Q: What does WC give for a germanium dopant on a palladium site in L12 PdCu$_3$ (site fraction 1/8) (remark: doubtful: it includes the strain energy of another functional's geometry)?
A: The substitutional energy is 0.00 eV.

Q: What does GGA-PBEsol give for a gallium dopant on a silicon site in CaLa$_2$Si$_2$ (P4/mbm) (site fraction 1/12)?
A: The substitutional energy is 0.58 eV.

Task: estimate the r²SCAN result for Lu substituting for Sr in SrCaN4 (C2) (1 in 4).
Answer: substitutional energy -0.45 eV

Task: estimate the DFT-LDA result for V substituting for Mo (next to 6 Ge and 4 Si) in WMo2Ge3Si3 (Cm) (1 in 6) (remark: doubtful: it includes the strain energy of another functional's geometry).
Answer: substitutional energy 0.10 eV

Task: estimate the HSE result for a silicon dopant on an oxygen site in ilmenite cadmium metastannate (site fraction 1/24).
Answer: substitutional energy 5.54 eV

Q: What does MACE-MPA-0 (machine-learned potential) give for a strontium dopant on a barium site in tetragonal perovskite barium titanate (site fraction 1/8)?
A: The substitutional energy is -0.27 eV.

Task: estimate the r²SCAN result for an iron dopant on a zinc site in silver tetraiodozincate (Pmn2$_1$) (site fraction 1/4).
Answer: substitutional energy 1.14 eV

Task: estimate the r²SCAN result for an aluminum dopant on a copper site in Au$_3$Cu (Pm$\bar{3}$m) (site fraction 1/8).
Answer: substitutional energy -0.75 eV

Task: estimate the HSE result for a germanium dopant on a gallium site in Sc$_2$AgGa (P4/mmm) (site fraction 1/8).
Answer: substitutional energy -0.18 eV

Q: What does HSE give for Hf substituting for Ti (next to 12 Nb and 2 Ti) in Ti3Nb13 (Amm2) (1 in 6) (remark: doubtful: it includes the strain energy of another functional's geometry)?
A: The substitutional energy is 0.04 eV.

Q: What does r²SCAN+SOC give for a magnesium dopant on a silver site in Ba$_5$Ag (P4/mmm) (site fraction 1/4) (remark: doubtful: it includes the strain energy of another functional's geometry)?
A: The substitutional energy is 0.51 eV.

Task: estimate the HSE result for a phosphorus dopant on an oxygen site in anatase titanium dioxide (site fraction 1/20).
Answer: substitutional energy 7.36 eV